Within hybrid DFT (HSE06), CoMnS3 [No. 11] is found to have a net spin moment of 0.8 μB/atom.
RhCo6Pt [P-6m2] was studied in AM05, where its net spin moment equals 1.4 μB/atom.
Hf2Re3Fe [No. 166] was studied in DFT (r2SCAN), where its net spin moment equals 0.5 μB/atom.
Within DFT (r2SCAN), PtCo3Pd [No. 44] is found to have a net spin moment of 1.3 μB/atom.
MnGeSe4 [P2/m] (spins ferromagnetic) was studied in DFT (LDA), where its net spin moment equals 0.4 μB/atom.
Mg3Co4Ga [No. 123] (in the unit cell of Mg3Rh4Ga) was studied in rMS-RPBEl (remark: doubtful: the cell isn't fully relaxed), where its net spin moment equals 0.6 μB/atom.
Within hybrid DFT (HSE06), Mn3WO6 [No. 148] (uniaxially strained by -0.5% along [11-20]) (remark: not the ground state) is found to have a net spin moment of 1.5 μB/atom.
Within DFT (PBEsol), LaMn2Al5 [No. 139] is found to have a net spin moment of 0.0 μB/atom.
FeCo4In5 [No. 123] was studied in DFT (r2SCAN), where its net spin moment equals 0.6 μB/atom.
Mn2PdNiSb2 [No. 160] ((0001) biaxial strain, ε = -1%) was studied in DFT (LDA), where its net spin moment equals 1.3 μB/atom.
UPt4B [No. 191] was studied in DFT (PBEsol), where its net spin moment equals 0.3 μB/atom.
Within HISS, FeCoSi [Pnma] is found to have a net spin moment of 1.3 μB/atom.
Within DFT (PBEsol), CrIr3 [Pm-3m] (+1.5% uniaxial strain along [111]) is found to have a net spin moment of 0.3 μB/atom.
Ag3CuRu2 [No. 38] was studied in DFT (PBEsol), where its net spin moment equals 0.0 μB/atom.
Within hybrid DFT (HSE06), MgLa2MnO6 [No. 148] is found to have a net spin moment of 0.3 μB/atom.
Within DFT (LDA), MnTe [P63/mmc] (remark: not the ground state) is found to have a net spin moment of 1.7 μB/atom.
Within DFT (PBEsol), Mn3Si [No. 194] (remark: not the ground state) is found to have a net spin moment of 1.0 μB/atom.
TiNiGe [P-6m2] (on the lattice of TiIrGe) was studied in hybrid DFT (HSE06) (remark: doubtful), where its net spin moment equals 0.1 μB/atom.
Within DFT (r2SCAN), V4Cd5O12 [C2/c] (on the lattice of V4Mn5O12) is found to have a net spin moment of 0.3 μB/atom.
Within hybrid DFT (HSE06), NiPd3 [Cmmm] (on the lattice of PtPd3) is found to have a net spin moment of 0.6 μB/atom.
HfVPb3S10 [No. 156] (in the unit cell of HfVSn3S10) was studied in DFT (LDA), where its net spin moment equals 0.1 μB/atom.
Within v2-sregTM, TaMoIr2Co4 [No. 65] is found to have a net spin moment of 0.2 μB/atom.
Ba6Ni5O15 [R32] (+1% biaxial strain in the (10-10) plane) was studied in DFT (r2SCAN), where its net spin moment equals 0.1 μB/atom.
Fe2Ir3 [No. 12] (↑↑↓) was studied in DFT (LDA), where its net spin moment equals 0.1 μB/atom.
Fe5Al3 [Im-3m] (+2% biaxial strain in the (001) plane, other dimensions held) was studied in PBEsol+SOC, where its net spin moment equals 0.6 μB/atom.
Within AM05, MnFe7 [No. 229] is found to have a net spin moment of 2.0 μB/atom.
Nb6GaCo [No. 200] was studied in DFT (r2SCAN), where its net spin moment equals 0.2 μB/atom.
TiZnSn [No. 194] was studied in LDA (VWN), where its net spin moment equals 0.2 μB/atom.
UCo2Ge2 [P4/mmm] was studied in DFT (LDA), where its net spin moment equals 0.2 μB/atom.
CeFe3B2 [No. 191] was studied in DFT (r2SCAN) (remark: doubtful: it relaxed to a cell whose proportions differ from the given one's by over 8%), where its net spin moment equals 0.6 μB/atom.
NbVBr6 [No. 162] was studied in HSE06+D3(BJ), where its net spin moment equals 0.2 μB/atom.
UGe2 [No. 65] was studied in DFT (r2SCAN), where its net spin moment equals 0.7 μB/atom. In the lab, it shows a saturation moment per atom of 0.467 μB.